## enargite-type Cu3PS4, substitutional Hg on the Cu site (site 1 of 2), 1/12 substitution
LDA results
theoretical widest gap near the Fermi level: 0.414 eV
theoretical gap between filled and empty levels: 0.000 eV

## rhombohedral MgMnC2O6 in R-3, substitutional Cu on the Mn site, 1/4 substitution
GGA-PBEsol results
remark: doubtful: the moment doesn't fit the electron count, so bands are partly filled on this k-mesh
net spin moment of the cell: 15.17 μB
largest spin moment on one atom: 4.211 μB

## orthorhombic YScTi2V2Ir4 in C222
HSE06 results
formation energy: -0.78 eV/atom

## tetragonal TaNbCu3Al3 in P4mm
r²SCAN results
lattice constant a: 3.844 Å
lattice constant c: 7.925 Å

## L12 TaRh3 in Pm-3m, Pb substituting for Rh, 1 in 24
HSE06 results
density of states within about 0.4 eV of the Fermi level: 0.371 states/eV per atom

## geikielite (MgTiO3) in R-3
HSE06 results
theoretical widest gap near the Fermi level: 5.344 eV
theoretical gap between filled and empty levels: 5.344 eV
lab value: band gap 3.7 eV (geikielite)

## tetragonal Sr2Au4Ga3Al in P-4m2, neutral antisite Ga on the Au sublattice (site 1 of 3), 30-atom supercell
HSE06 results
density of states within about 0.4 eV of the Fermi level: 0.363 states/eV per atom

## rhombohedral SnGe3Si10 in R3m, neutral Si-site vacancy (site 4 of 10), 42-atom supercell
GFN1-xTB (tight binding) results
density of states within about 0.4 eV of the Fermi level: 0.295 states/eV per atom

## TiW3 in Fm-3m, (110) surface, 11.1 Å film
GGA-PBEsol results
density of states within about 0.2 eV of the Fermi level: 0.843 states/eV per atom

## monoclinic Ca7Mg2N6 in C2/m
GGA-PBEsol results
theoretical widest gap near the Fermi level: 1.244 eV
theoretical gap between filled and empty levels: 1.244 eV

## PdPtSn in P31m, neutral Pt-on-Sn antisite (next to 6 Pd and 3 Pt), 27-atom cell, from the pure elements
HSE06 results
remark: doubtful: it includes the strain energy of another functional's geometry
formation energy: 2.48 eV

## tetragonal Mg3Ag4Al in I4/mmm
r²SCAN results
lattice constant a: 4.611 Å
lattice constant c: 13.10 Å